Calculated properties

triclinic CH7Ga3O in P-1, triclinic, under biaxial strain of -3.6% in the (010) plane by r2SCAN+D3(BJ) (remark: doubtful) -> electron band mass 2.94 mₑ